First-principles data

Formula	Symmetry	Functional	Formation energy [eV/atom]
Cu₂MgMn₄P₆O₂₄	C2	r²SCAN+U	-2.17